## BiMgO2F [No. 11]
r2SCAN shifted to the HSE06 gap results
refractive index at 589 nm (at 26° from a): 1.90
refractive index at 589 nm (along b): 2.00
refractive index at 589 nm (at 23° from c): 2.01

## ReH2Cl6 [No. 15]
r2SCAN+rVV10 shifted to the HSE06 gap results
refractive index at 589 nm (at 23° from a): 1.91
refractive index at 589 nm (at 10° from b): 1.97
refractive index at 589 nm (at 18° from c): 2.06

## CsNaPdSb2 [Cmcm]
r2SCAN+rVV10 shifted to the HSE06 gap results
refractive index at 589 nm (along a): 3.20
refractive index at 589 nm (along b): 1.83
refractive index at 589 nm (along c): 3.14

## Y2O2(O2) [No. 12]
r2SCAN shifted to the HSE06 gap results
refractive index at 589 nm (along b): 1.88
refractive index at 589 nm (at 35° from c): 1.88
refractive index at 589 nm (at 28° from a): 2.03

## Y6IrI10 [No. 2]
r2SCAN+rVV10 shifted to the HSE06 gap results
refractive index at 589 nm (at 4° from a): 2.20
refractive index at 589 nm (at 18° from b): 2.61
refractive index at 589 nm (nearly perpendicular to the ab plane): 2.74

## AmCm(PO4)2 [No. 119]
r2SCAN shifted to the HSE06 gap results
refractive index at 589 nm (across c): 1.75
refractive index at 589 nm (along c): 1.82

## Na2LaSbS4 [No. 74]
r2SCAN shifted to the HSE06 gap results
refractive index at 589 nm (along a): 3.01
refractive index at 589 nm (along b): 2.87
refractive index at 589 nm (along c): 2.90

## PbInNpBr6 [P-31c]
r2SCAN+rVV10 shifted to the HSE06 gap results
refractive index at 589 nm (across c): 2.01
refractive index at 589 nm (along c): 2.00

## K2(O2)Cl2 [P-3m1]
r2SCAN+rVV10 shifted to the HSE06 gap results
refractive index at 589 nm (across c): 1.54
refractive index at 589 nm (along c): 1.59

## WO2F2 [No. 26]
r2SCAN+rVV10 shifted to the HSE06 gap results
refractive index at 589 nm (along a): 1.60
refractive index at 589 nm (along b): 1.79
refractive index at 589 nm (along c): 1.80

## NpTeCl [No. 59]
r2SCAN+rVV10 shifted to the HSE06 gap results
refractive index at 589 nm (along a): 2.81
refractive index at 589 nm (along b): 3.00
refractive index at 589 nm (along c): 2.39

## C11H11IN2O2 [No. 2]
r2SCAN+rVV10 shifted to the HSE06 gap results
refractive index at 589 nm (nearly perpendicular to the bc plane): 1.61
refractive index at 589 nm (at 36° from b): 1.89
refractive index at 589 nm (at 36° from c): 2.70

## Na3Sc2InO6 [C2/m]
r2SCAN shifted to the HSE06 gap results
refractive index at 589 nm (perpendicular to the ab plane): 1.82
refractive index at 589 nm (along b): 1.92
refractive index at 589 nm (along a): 1.92

## alpha-AgSO4 [No. 15]
r2SCAN shifted to the HSE06 gap results
refractive index at 589 nm (along b): 2.60
refractive index at 589 nm (perpendicular to the ab plane): 2.88
refractive index at 589 nm (along a): 9.10

## C18H22I2N2O7 [C2]
r2SCAN+rVV10 shifted to the HSE06 gap results
refractive index at 589 nm (at 22° from a): 1.73
refractive index at 589 nm (along b): 1.81
refractive index at 589 nm (at 23° from c): 1.85

## KTlOsCl6 [No. 5]
r2SCAN+rVV10 shifted to the HSE06 gap results
refractive index at 589 nm (at 21° from c): 1.88
refractive index at 589 nm (at 49° from a): 2.07
refractive index at 589 nm (along b): 2.20

## TlCaBr3 [Cmcm]
r2SCAN+rVV10 shifted to the HSE06 gap results
refractive index at 589 nm (along a): 2.03
refractive index at 589 nm (along b): 2.04
refractive index at 589 nm (along c): 2.03

## LiAg2UCl8 [No. 10]
r2SCAN+rVV10 shifted to the HSE06 gap results
refractive index at 589 nm (at 46° from a): 2.42
refractive index at 589 nm (at 42° from c): 2.47
refractive index at 589 nm (along b): 2.50

## Rb3In(IO3)6 [P-1]
r2SCAN shifted to the HSE06 gap results
refractive index at 589 nm (at 51° from b): 1.89
refractive index at 589 nm (at 39° from a): 1.98
refractive index at 589 nm (at 3° from c): 2.01

## BiAsS3 [Pnma]
r2SCAN+rVV10 shifted to the HSE06 gap results
refractive index at 589 nm (along a): 4.55
refractive index at 589 nm (along b): 4.11
refractive index at 589 nm (along c): 3.98

## CsMoP2O7 [P21/c]
r2SCAN+U shifted to the HSE06 gap results
refractive index at 589 nm (at 31° from a): 1.73
refractive index at 589 nm (at 45° from c): 1.75
refractive index at 589 nm (along b): 1.75

## BiCrGeO5 [No. 2]
r2SCAN+U shifted to the HSE06 gap results
refractive index at 589 nm (at 51° from a): 2.20
refractive index at 589 nm (at 37° from c): 2.22
refractive index at 589 nm (at 37° from b): 2.26

## Rb2Hf6O13 [No. 12]
r2SCAN shifted to the HSE06 gap results
refractive index at 589 nm (along b): 1.86
refractive index at 589 nm (at 3° from a): 1.88
refractive index at 589 nm (nearly perpendicular to the ab plane): 1.93

## Tl2Al2Sb2O7 [No. 164]
r2SCAN shifted to the HSE06 gap results
refractive index at 589 nm (across c): 2.05
refractive index at 589 nm (along c): 2.00

## BaCaMgSb2 [Cmc21]
r2SCAN+rVV10 shifted to the HSE06 gap results
refractive index at 589 nm (along a): 4.20
refractive index at 589 nm (along b): 4.29
refractive index at 589 nm (along c): 3.74

## Na2SiP2 [No. 72]
r2SCAN shifted to the HSE06 gap results
refractive index at 589 nm (along a): 2.64
refractive index at 589 nm (along b): 2.63
refractive index at 589 nm (along c): 2.99

## Cs2KPuO5 [No. 71]
r2SCAN shifted to the HSE06 gap results
refractive index at 589 nm (along a): 2.05
refractive index at 589 nm (along b): 1.99
refractive index at 589 nm (along c): 2.03

## C12H9Br2NO2S [No. 2]
r2SCAN+rVV10 shifted to the HSE06 gap results
refractive index at 589 nm (at 50° from a): 1.75
refractive index at 589 nm (at 40° from a): 1.80
refractive index at 589 nm (at 42° from c): 2.04

## Rb2Ni2PtS4 [Fmmm]
r2SCAN shifted to the HSE06 gap results
refractive index at 589 nm (along a): 2.71
refractive index at 589 nm (along b): 2.75
refractive index at 589 nm (along c): 2.71

## Ba3(BO3)2 [No. 12]
r2SCAN shifted to the HSE06 gap results
refractive index at 589 nm (at 11° from c): 1.74
refractive index at 589 nm (along b): 1.79
refractive index at 589 nm (at 17° from a): 1.81
experiment: Ba3(BO3)2 (phase not stated): refractive index 1.756 (at 589 nm, least principal value)

## GdFeON [No. 29]
r2SCAN shifted to the HSE06 gap results
refractive index at 589 nm (along a): 2.99
refractive index at 589 nm (along b): 2.49
refractive index at 589 nm (along c): 2.94

## Sr3MgTa2O9 [No. 164]
r2SCAN shifted to the HSE06 gap results
refractive index at 589 nm (across c): 2.02
refractive index at 589 nm (along c): 2.00